Simulation summary

Compound; Symmetry; Case; Method; Remark; Density of states within about 0.2 eV of the Fermi level [states/eV per atom]
Al2CuPd6(100) surface; Fmmm; 6.0 Å thick; HSE06; doubtful; 0.274
Ag3Au2; -; (100) surface slab, film thickness ~10 Å; SG4; doubtful; 0.273
Ga4Rh5Ta; P4/mmm; -; HSE06; -; 0.231
Ir8Cu; I4/mmm; (100) surface, 12.1 Å film; PBEsol; -; 1.358
C4Hf2TiW(11-20) surface; R3m; 7.9 Å thick; HSE06; -; 0.199
TiRu5Si4; P4/mmm; -; PBEsol; -; 0.234
HfMo2Nb6; -; (001) surface slab, ~9 Å thick, indexed on the ordered crystal's axes, outermost Nb replaced by Ti; LDA; -; 0.980
LaPd2Sn2(010) surface; C2/m; 10.2 Å thick; vdW-DF-C09; -; 0.623